Calculated properties

compound & space group & theory & result \\
\hline
LuInGa$_{2}$N$_{4}$ & I$\bar{4}$, no. 82 & optB88-vdW & m$_{h}$* (harmonic average over directions) 1.595 m_0 \\
GaBP$_{2}$ & Cm, no. 8 & PBEsol & m$_{h}$* (harmonic average over directions) 0.331 m_0; Hill-averaged shear modulus G$_{H}$ 86.13 GPa; isotropic Young's modulus in the Voigt–Reuss–Hill (VRH) scheme 208.1 GPa; highest Γ-point phonon frequency of the simulation cell 738.4 cm^-1; energy relative to the composition-weighted average of GaP and BP in their P63mc forms 122.2 meV atom⁻¹; ν$_{H}$ 0.208 \\
CsHgBiF$_{6}$ & P3, no. 143 & r²SCAN & m$_{h}$* (harmonic average over directions) 2.338 m_0; C$_{11}$ 73.95 GPa; C$_{12}$ 41.97 GPa; C$_{13}$ 36.97 GPa; C$_{33}$ 114.7 GPa \\
ordered ZnS$_{0.25}$Te$_{0.75}$ & P3m1, no. 156 & PBEsol+D3(BJ) & m$_{h}$* (harmonic average over directions) 0.237 m_0 \\